With BLYP, we obtain for Sr4Cu4ScAl3N4 in I4mm, #107 (remark: doubtful: it includes the strain energy of another functional's geometry) a ΔE_mix vs. P4/nmm SrCuAlN and P4/nmm SrCuScN of 2.456 meV per atom.